Calculated properties

With optB88-vdW//r²SCAN+rVV10, we obtain for the reaction [C6H6N]* + Hf(MeCp)2Me(OMe) → Me* + [C6H6N]Hf(MeCp)2(OMe) (Hf(MeCp)2Me(OMe) = methoxo(methyl)bis(methylcyclopentadienyl)hafnium) at a full inhibitor layer of aniline (bound by aniline + OH* → C6H6N* + H2O; 4.2 per nm²) on amorphous HfO2 with 6.7 OH per nm² (1.19 nm² cell) (remark: not checked against measurements; one patch of a glass that a learned potential made) a reaction energy from the separated reactants to the adsorbed products of -0.75 eV and an overall energy change of reaction from isolated reactants to isolated products of 0.48 eV.

Calculations on the reaction CHCHCHCCH* → CHCCHCHC* + H* on Cu(111) with r²SCAN+rVV10//rev-vdW-DF2 (remark: not checked against measurements) yield a ΔE of reaction with adsorbates at infinite separation of 0.40 eV.

Calculations on the reaction CH2OH* → CHOH* + H* on Al/Co-terminated CoAl(110) with optB88-vdW//rev-vdW-DF2 (remark: not checked against measurements) yield a ΔE of reaction with adsorbates at infinite separation of -0.31 eV.

Calculations on the conversion of Al(N(CH$_3$)$_2$)Cl(ad) to AlCl(ad) + N(CH$_3$)$_2$(ad) on the mixed Al/Ni termination of NiAl(110) with rev-vdW-DF2 (remark: this method puts whole depositions too far uphill) yield a ΔE of reaction with adsorbates at infinite separation of 0.89 eV.

Calculations on the reaction Si-O + H2O → Si-OH + H-O of one molecule with one Si-O bond in densified vitreous SiO$_2$ (attack on Si bonded to 4 O, cleaving one typical 1.62 Å bond to O that bridges 2 Si at 137°) with r²SCAN on r²SCAN+rVV10 geometries (remark: the same calculation in r2SCAN+rVV10 missed its lab check on reaction energies; the glass is a bond-switching model; other bonds change too; the attacked bond doesn't fully break) yield a net reaction energy E$_{rxn}$ (reference: molecule in vacuum and empty glass matrix, negative values favorable) of 1.13 eV.

With optB88-vdW//rev-vdW-DF2, we obtain for BH$_3$* → BH$_2$* + H* on Mo(110) precovered with 1.7 (CH$_3$)$_3$CN/nm² (supercell area of 1.75 nm²) (remark: not checked against measurements) a ΔE of reaction with adsorbates at infinite separation of -0.26 eV.

Calculations on the reaction HfCl4 → HfCl3* + Cl* at a full inhibitor layer of aniline (bound by aniline → C6H6N* + ½ H2; 4.5 per nm²) on bare TiN(100) slab (surface cell area 1.78 nm²) with r²SCAN+rVV10 (remark: not checked against measurements; other bonds change too; the inhibitors move aside, over an unknown barrier) yield a reaction energy from the separated reactants to the adsorbed products of -1.27 eV.

Calculations on the etch step HF(g) → F (on 1 Al) + H (on 1 O) (HF splitting its H-F bond, starting over Al and O) on bare (1$\bar{1}$02)-oriented α-Al$_2$O$_3$ surface (cell area 1.22 nm²) with RPBE//r²SCAN+rVV10 (remark: not checked against measurements) yield a ΔE$_{rxn}$ from isolated reactants to product of -1.75 eV.

With r²SCAN+rVV10//rev-vdW-DF2, we obtain for Ta(CO)$_4$* → Ta(CO)$_3$* + CO* on the N-terminated ε-TaN(10$\bar{1}$1) surface (remark: this method puts whole depositions too far uphill) a ΔE of reaction with adsorbates at infinite separation of -0.73 eV.

With rev-vdW-DF2, we obtain for the reaction of adsorbed HCl with adsorbed O to give adsorbed OH and adsorbed Cl on the (110) surface of CoSi$_2$ terminated by both Co and Si (remark: not checked against measurements) a ΔE of reaction with adsorbates at infinite separation of -0.54 eV.

With RPBE//rev-vdW-DF2, we obtain for the reaction ScCp3* → Sc(cyclo[CCHCHCHCH])Cp2* + H* on Al/Sc-terminated Al3Sc(111) (remark: this method puts whole depositions too far uphill; the surface itself rearranges) a ΔE of reaction with adsorbates at infinite separation of -0.02 eV.

With optB88-vdW//r²SCAN+rVV10, we obtain for the reaction [C4H11O3P]* + Ru(tmm)(CO)3 → [C4H11O3P]Ru(tmm)(CO)2* + CO (Ru(tmm)(CO)3 = tricarbonyl(trimethylenemethane)ruthenium) at a full inhibitor layer of butylphosphonic acid (bound by BuPO3H2 + OH* → PC4H10O3* + H2O; 4.5 per nm²) on monoclinic ZrO$_2$($\bar{1}$11), hydroxylated (4.5 bridging OH per nm²) (surface cell area 1.33 nm²) (remark: not checked against measurements; the reference layer relaxed to a lower form) a reaction energy from the separated reactants to the adsorbed products of 1.22 eV.